{"formula": "cubic HfTaFe₄", "sg": "#216", "xc": "r2SCAN", "imaginary part of the dielectric constant due to interband transitions at 0.5 eV": 44, "imaginary part of the dielectric constant due to interband transitions at 0.75 eV": 31, "imaginary part of the dielectric constant due to interband transitions at 1 eV": 30, "imaginary part of the dielectric constant due to interband transitions at 1.25 eV": 32, "imaginary part of the dielectric constant due to interband transitions at 1.5 eV": 34, "imaginary part of the dielectric constant due to interband transitions at 2 eV": 34}
{"formula": "orthorhombic CaSc₅Pt₆", "sg": "#65", "xc": "r2SCAN", "imaginary part of the dielectric constant due to interband transitions at 0.5 eV": 43, "imaginary part of the dielectric constant due to interband transitions at 0.75 eV": 13, "imaginary part of the dielectric constant due to interband transitions at 1 eV": 14, "imaginary part of the dielectric constant due to interband transitions at 1.25 eV": 18, "imaginary part of the dielectric constant due to interband transitions at 1.5 eV": 9.2, "imaginary part of the dielectric constant due to interband transitions at 2 eV": 8.2}
{"formula": "tetragonal TaIr₄Al₃", "sg": "#123", "xc": "r2SCAN", "imaginary part of the dielectric constant due to interband transitions at 0.5 eV": 28, "imaginary part of the dielectric constant due to interband transitions at 0.75 eV": 14, "imaginary part of the dielectric constant due to interband transitions at 1 eV": 6.9, "imaginary part of the dielectric constant due to interband transitions at 1.25 eV": 7.8, "imaginary part of the dielectric constant due to interband transitions at 1.5 eV": 12, "imaginary part of the dielectric constant due to interband transitions at 2 eV": 20}
{"formula": "monoclinic AgPd₂Te₄", "sg": "#10", "xc": "r²SCAN+rVV10", "imaginary part of the dielectric constant due to interband transitions at 0.5 eV": 41, "imaginary part of the dielectric constant due to interband transitions at 0.75 eV": 47, "imaginary part of the dielectric constant due to interband transitions at 1 eV": 45, "imaginary part of the dielectric constant due to interband transitions at 1.25 eV": 42, "imaginary part of the dielectric constant due to interband transitions at 1.5 eV": 31, "imaginary part of the dielectric constant due to interband transitions at 2 eV": 20}
{"formula": "tetragonal YZr₂Ti₂", "sg": "#127", "xc": "r2SCAN", "imaginary part of the dielectric constant due to interband transitions at 3 eV": 15, "imaginary part of the dielectric constant due to interband transitions at 5 eV": 6.9}
{"formula": "tetragonal Mg₄Pt₁₅Zn", "sg": "#123", "xc": "r2SCAN", "imaginary part of the dielectric constant due to interband transitions at 3 eV": 12, "imaginary part of the dielectric constant due to interband transitions at 5 eV": 5.2}
{"formula": "orthorhombic Ti₂Ge₃Si", "sg": "#20", "xc": "r2SCAN", "imaginary part of the dielectric constant due to interband transitions at 0.5 eV": 28, "imaginary part of the dielectric constant due to interband transitions at 0.75 eV": 38, "imaginary part of the dielectric constant due to interband transitions at 1 eV": 29, "imaginary part of the dielectric constant due to interband transitions at 1.25 eV": 27, "imaginary part of the dielectric constant due to interband transitions at 1.5 eV": 25, "imaginary part of the dielectric constant due to interband transitions at 2 eV": 22}
{"formula": "La2Rh2Si", "sg": "C2/c", "xc": "r2SCAN", "imaginary part of the dielectric constant due to interband transitions at 3 eV": 18, "imaginary part of the dielectric constant due to interband transitions at 5 eV": 8.4}
{"formula": "orthorhombic Rh₃Pt₃B₂", "sg": "#63", "xc": "r2SCAN", "imaginary part of the dielectric constant due to interband transitions at 3 eV": 14, "imaginary part of the dielectric constant due to interband transitions at 5 eV": 8.5}
{"formula": "Ti2Pt4Cu3", "sg": "C2/m", "xc": "r2SCAN", "imaginary part of the dielectric constant due to interband transitions at 3 eV": 23, "imaginary part of the dielectric constant due to interband transitions at 5 eV": 6.8}
{"formula": "tetragonal AgSe₃", "sg": "#139", "xc": "r2SCAN", "imaginary part of the dielectric constant due to interband transitions at 3 eV": 1.4, "imaginary part of the dielectric constant due to interband transitions at 5 eV": 5.4}
{"formula": "monoclinic Ca₂Mg₃Ir₂", "sg": "#12", "xc": "r2SCAN", "imaginary part of the dielectric constant due to interband transitions at 0.5 eV": 60, "imaginary part of the dielectric constant due to interband transitions at 0.75 eV": 54, "imaginary part of the dielectric constant due to interband transitions at 1 eV": 34, "imaginary part of the dielectric constant due to interband transitions at 1.25 eV": 22, "imaginary part of the dielectric constant due to interband transitions at 1.5 eV": 22, "imaginary part of the dielectric constant due to interband transitions at 2 eV": 13}
{"formula": "monoclinic Cu₆Zn₃Ga₂", "sg": "#12", "xc": "r2SCAN", "imaginary part of the dielectric constant due to interband transitions at 0.5 eV": 76, "imaginary part of the dielectric constant due to interband transitions at 0.75 eV": 78, "imaginary part of the dielectric constant due to interband transitions at 1 eV": 63, "imaginary part of the dielectric constant due to interband transitions at 1.25 eV": 39, "imaginary part of the dielectric constant due to interband transitions at 1.5 eV": 25, "imaginary part of the dielectric constant due to interband transitions at 2 eV": 19}
{"formula": "Ca2AuGa7", "sg": "P-4m2", "xc": "r2SCAN", "imaginary part of the dielectric constant due to interband transitions at 3 eV": 18, "imaginary part of the dielectric constant due to interband transitions at 5 eV": 5.9}
{"formula": "Ni2MnAl", "sg": "Fm-3m", "xc": "r2SCAN", "imaginary part of the dielectric constant due to interband transitions at 3 eV": 7.8, "imaginary part of the dielectric constant due to interband transitions at 5 eV": 6.5}
{"formula": "tetragonal Sc₂Ni₂Sn", "sg": "#127", "xc": "r2SCAN", "imaginary part of the dielectric constant due to interband transitions at 0.5 eV": 49, "imaginary part of the dielectric constant due to interband transitions at 0.75 eV": 49, "imaginary part of the dielectric constant due to interband transitions at 1 eV": 39, "imaginary part of the dielectric constant due to interband transitions at 1.25 eV": 27, "imaginary part of the dielectric constant due to interband transitions at 1.5 eV": 24, "imaginary part of the dielectric constant due to interband transitions at 2 eV": 20}
{"formula": "monoclinic MgAg₄Au", "sg": "#12", "xc": "r2SCAN", "imaginary part of the dielectric constant due to interband transitions at 0.5 eV": 70, "imaginary part of the dielectric constant due to interband transitions at 0.75 eV": 32, "imaginary part of the dielectric constant due to interband transitions at 1 eV": 13, "imaginary part of the dielectric constant due to interband transitions at 1.25 eV": 7.0, "imaginary part of the dielectric constant due to interband transitions at 1.5 eV": 4.5, "imaginary part of the dielectric constant due to interband transitions at 2 eV": 2.7}
{"formula": "tetragonal Ca₂Pt₄Si₃Sb", "sg": "#115", "xc": "r2SCAN", "imaginary part of the dielectric constant due to interband transitions at 0.5 eV": 50, "imaginary part of the dielectric constant due to interband transitions at 0.75 eV": 35, "imaginary part of the dielectric constant due to interband transitions at 1 eV": 34, "imaginary part of the dielectric constant due to interband transitions at 1.25 eV": 30, "imaginary part of the dielectric constant due to interband transitions at 1.5 eV": 26, "imaginary part of the dielectric constant due to interband transitions at 2 eV": 12}
{"formula": "TaV2B6", "sg": "P6/mmm", "xc": "r2SCAN", "imaginary part of the dielectric constant due to interband transitions at 0.5 eV": 88, "imaginary part of the dielectric constant due to interband transitions at 0.75 eV": 62, "imaginary part of the dielectric constant due to interband transitions at 1 eV": 43, "imaginary part of the dielectric constant due to interband transitions at 1.25 eV": 29, "imaginary part of the dielectric constant due to interband transitions at 1.5 eV": 21, "imaginary part of the dielectric constant due to interband transitions at 2 eV": 17}
{"formula": "Y3RhAu2In3", "sg": "P-62m", "xc": "r2SCAN", "imaginary part of the dielectric constant due to interband transitions at 0.5 eV": 27, "imaginary part of the dielectric constant due to interband transitions at 0.75 eV": 36, "imaginary part of the dielectric constant due to interband transitions at 1 eV": 25, "imaginary part of the dielectric constant due to interband transitions at 1.25 eV": 19, "imaginary part of the dielectric constant due to interband transitions at 1.5 eV": 14, "imaginary part of the dielectric constant due to interband transitions at 2 eV": 22}
{"formula": "tetragonal Y₃Ge₂", "sg": "#127", "xc": "r2SCAN", "imaginary part of the dielectric constant due to interband transitions at 3 eV": 10, "imaginary part of the dielectric constant due to interband transitions at 5 eV": 9.7}
{"formula": "Li8HgAl2", "sg": "R-3m", "xc": "r2SCAN", "imaginary part of the dielectric constant due to interband transitions at 0.5 eV": 75, "imaginary part of the dielectric constant due to interband transitions at 0.75 eV": 41, "imaginary part of the dielectric constant due to interband transitions at 1 eV": 22, "imaginary part of the dielectric constant due to interband transitions at 1.25 eV": 16, "imaginary part of the dielectric constant due to interband transitions at 1.5 eV": 8.0, "imaginary part of the dielectric constant due to interband transitions at 2 eV": 3.0}
{"formula": "rhombohedral HfNbCN", "sg": "#160", "xc": "r2SCAN", "imaginary part of the dielectric constant due to interband transitions at 0.5 eV": 45, "imaginary part of the dielectric constant due to interband transitions at 0.75 eV": 24, "imaginary part of the dielectric constant due to interband transitions at 1 eV": 8.8, "imaginary part of the dielectric constant due to interband transitions at 1.25 eV": 4.5, "imaginary part of the dielectric constant due to interband transitions at 1.5 eV": 15, "imaginary part of the dielectric constant due to interband transitions at 2 eV": 12}
{"formula": "cubic Ca₃InO", "sg": "#221", "xc": "r2SCAN", "imaginary part of the dielectric constant due to interband transitions at 3 eV": 10, "imaginary part of the dielectric constant due to interband transitions at 5 eV": 3.8}
{"formula": "rhombohedral LiLa₂Al₃", "sg": "#166", "xc": "r2SCAN", "imaginary part of the dielectric constant due to interband transitions at 0.5 eV": 38, "imaginary part of the dielectric constant due to interband transitions at 0.75 eV": 40, "imaginary part of the dielectric constant due to interband transitions at 1 eV": 43, "imaginary part of the dielectric constant due to interband transitions at 1.25 eV": 42, "imaginary part of the dielectric constant due to interband transitions at 1.5 eV": 30, "imaginary part of the dielectric constant due to interband transitions at 2 eV": 29}
{"formula": "tetragonal CaIrGe₂Si", "sg": "#107", "xc": "r2SCAN", "imaginary part of the dielectric constant due to interband transitions at 0.5 eV": 32, "imaginary part of the dielectric constant due to interband transitions at 0.75 eV": 44, "imaginary part of the dielectric constant due to interband transitions at 1 eV": 29, "imaginary part of the dielectric constant due to interband transitions at 1.25 eV": 37, "imaginary part of the dielectric constant due to interband transitions at 1.5 eV": 45, "imaginary part of the dielectric constant due to interband transitions at 2 eV": 16}
{"formula": "Ca2CuAuP2", "sg": "P-6m2", "xc": "r2SCAN", "imaginary part of the dielectric constant due to interband transitions at 0.5 eV": 7.3, "imaginary part of the dielectric constant due to interband transitions at 0.75 eV": 3.0, "imaginary part of the dielectric constant due to interband transitions at 1 eV": 3.2, "imaginary part of the dielectric constant due to interband transitions at 1.25 eV": 2.7, "imaginary part of the dielectric constant due to interband transitions at 1.5 eV": 2.5, "imaginary part of the dielectric constant due to interband transitions at 2 eV": 15}
{"formula": "monoclinic Hf₂Se₃", "sg": "#12", "xc": "r2SCAN", "imaginary part of the dielectric constant due to interband transitions at 0.5 eV": 6.1, "imaginary part of the dielectric constant due to interband transitions at 0.75 eV": 10, "imaginary part of the dielectric constant due to interband transitions at 1 eV": 21, "imaginary part of the dielectric constant due to interband transitions at 1.25 eV": 19, "imaginary part of the dielectric constant due to interband transitions at 1.5 eV": 10, "imaginary part of the dielectric constant due to interband transitions at 2 eV": 4.6}
{"formula": "monoclinic Mg₈RhBi₂", "sg": "#12", "xc": "r2SCAN", "imaginary part of the dielectric constant due to interband transitions at 3 eV": 16, "imaginary part of the dielectric constant due to interband transitions at 5 eV": 4.4}
{"formula": "LaNi3Cu2", "sg": "Cmmm", "xc": "r2SCAN", "imaginary part of the dielectric constant due to interband transitions at 3 eV": 9.9, "imaginary part of the dielectric constant due to interband transitions at 5 eV": 7.6}
{"formula": "312 MAX phase Ti₃SnC₂", "xc": "r2SCAN", "imaginary part of the dielectric constant due to interband transitions at 3 eV": 16, "imaginary part of the dielectric constant due to interband transitions at 5 eV": 9.7}
{"formula": "hexagonal Ba₄Zn₃Si₅", "sg": "#187", "xc": "r2SCAN", "imaginary part of the dielectric constant due to interband transitions at 0.5 eV": 17, "imaginary part of the dielectric constant due to interband transitions at 0.75 eV": 13, "imaginary part of the dielectric constant due to interband transitions at 1 eV": 7.2, "imaginary part of the dielectric constant due to interband transitions at 1.25 eV": 17, "imaginary part of the dielectric constant due to interband transitions at 1.5 eV": 14, "imaginary part of the dielectric constant due to interband transitions at 2 eV": 9.6}